Li2O [Fm-3m] by r2SCAN, averaged at 300 K, over all directions -> ⟨m<sub>h</sub>*⟩ 2.19 m0